compound	space group	case	functional	remark	frequency below which phonons contribute 50% of κL [THz]	MFP below which phonons contribute 50% of the lattice thermal conductivity [nm]
Ge	-	B in an interstitial position, charge +1, no free-carrier scattering, 1e20 defects/cm³, 300 K, relaxation-time approximation	PBEsol (partly with r2SCAN force constants) + T-matrix and Boltzmann transport	the same calculation in r2SCAN missed its lab check on dopants that give free carriers; from a small supercell, whose images affect the defect strongly; the host's gap nearly or wholly closes in this functional; the force constants are rough	0.94	1000
cubic diamond (C)	-	O in an interstitial position, neutral, 1e20 defects/cm³, 300 K, relaxation-time approximation	HSE06 (partly with r2SCAN force constants) + T-matrix and Boltzmann transport	the same calculation in r2SCAN missed its lab check; from a small supercell, whose images affect the defect strongly	7.5	1100
wurtzite GaN	P63mc	F on N's site, neutral, F relaxed off the site, like an interstitial beside a vacancy, 1e20 defects/cm³, 300 K, relaxation-time approximation	HSE06 (partly with r2SCAN force constants) + T-matrix and Boltzmann transport	the same calculation in r2SCAN missed its lab check; rough, as an atom is too loosely held to be harmonic	2.9	110
cubic BAs	-	Mo at the B position, charge -1, no free-carrier scattering, 1e20 defects/cm³, 300 K, relaxation-time approximation	PBEsol (partly with r2SCAN force constants) + T-matrix and Boltzmann transport	the same calculation in r2SCAN missed its lab check on dopants that give free carriers; from a small supercell, whose images affect the defect strongly	3.5	180
AlN	-	Pt at the Al position, neutral, 3 unpaired electrons, 1e20 defects/cm³, 300 K, relaxation-time approximation	HSE06 (partly with r2SCAN force constants) + T-matrix and Boltzmann transport	the same calculation in r2SCAN missed its lab check; leaves out scattering by the defect's spin or reorientation	6.7	70
zinc-blende GaP	F-43m	C on Ga's site, charge -1, C relaxed off the site, no free-carrier scattering, 1e20 defects/cm³, 300 K, relaxation-time approximation	r2SCAN + T-matrix and Boltzmann transport	this method missed its lab check on dopants that give free carriers; the defect's scattering is probably a little low	1.5	540
zinc-blende GeSi	F-43m, no. 216	Nb at the Ge position, ordered model, charge -1, 2 unpaired electrons, no free-carrier scattering, 1e20 defects/cm³, 300 K, relaxation-time approximation	PBEsol (partly with r2SCAN force constants) + T-matrix and Boltzmann transport	the same calculation in r2SCAN missed its lab check on dopants that give free carriers; leaves out scattering by the defect's spin or reorientation; from a small supercell, whose images affect the defect strongly; the real, disordered material conducts heat much less well	1.3	850
m-ZrO2	-	Mg at the Zr position, charge -2, no free-carrier scattering, 1e20 defects/cm³, 300 K, relaxation-time approximation	HSE06 (partly with r2SCAN force constants) + T-matrix and Boltzmann transport	the same calculation in r2SCAN missed its lab check on dopants that give free carriers; the defect's scattering is probably a little low; the host's anharmonic force constants fit less well than usual	2.7	27